Calculated properties

Within RPBE//rev-vdW-DF2, the surface reaction N2O(ad) → N2(ad) + O(ad) on ethylbenzene-modified Mo(110) (1.7 molecules nm⁻²) (1.75 nm² cell, PhEt: ethylbenzene) (remark: the layer rearranges into a higher form than its reference, and a lower one may exist; the search may have missed a lower arrangement of the layer; no saddle was found on the path) is found to have a maximum energy along the proposed path relative to the separately adsorbed products of 3.27 eV and a peak energy of the proposed reaction pathway with respect to the gaseous reactant of -1.58 eV.
the transfer of one hydrogen atom from Si3H8* to the surface, leaving SiH3SiHSiH3*, on Cl-modified NiSi(111) (Ni/Si-terminated, 6.9 preadsorbed Cl/nm²) (lateral cell area: 1.16 nm²) was studied in r2SCAN+rVV10//rev-vdW-DF2 (remark: the same calculation in rev-vdW-DF2 missed its lab check on clean surfaces' barriers; the layer rearranges into a higher form than its reference, and a lower one may exist; no saddle was found on the path), where its maximum energy along the proposed path relative to the separately adsorbed products equals 1.12 eV.
the reaction SiH4* → SiH3* + H* on Ru(10-15) precovered with 5.9 Si per nm² (1.35 nm² cell) was studied in RPBE//rev-vdW-DF2 (remark: no saddle was found on the path), where its maximum energy along the proposed path relative to the separately adsorbed products equals 1.00 eV and its peak energy of the proposed reaction pathway with respect to the gaseous reactant equals -1.20 eV.